Calculated properties

crystal; space group; method; result
AlF3; Pm-3m; an optimally tuned hybrid (PBE-based); "calculated band gap indirectness (E_dir − E_g) from the optimally tuned hybrid 0.80 eV; tuned short-range Fock exchange fraction α 49.1 %; quadratic spread of the Wannier function used to tune the functional 0.53 Å²"
HgGeF₆; R3̄; an optimally tuned hybrid (PBE-based, with a spin-orbit correction); calculated band gap indirectness (E_dir − E_g) from the optimally tuned hybrid 0.00 eV
MgSi4C4O; P3m1; an optimally tuned hybrid (PBE-based); "calculated band gap indirectness (E_dir − E_g) from the optimally tuned hybrid 1.17 eV; tuned short-range Fock exchange fraction α 29.1 %; quadratic spread of the Wannier function used to tune the functional 1.98 Å²"
B₆AsP₅; C2; an optimally tuned hybrid (PBE-based, with a spin-orbit correction); calculated band gap indirectness (E_dir − E_g) from the optimally tuned hybrid 0.14 eV